Computed values

Compound; System; Functional; Density of states within about 0.2 eV of the Fermi level [states/eV per atom]
Cu5Ta; (101)-cut slab, about 10 Å thick ({301} on the underlying tetragonal axes); r2SCAN meta-GGA; 0.432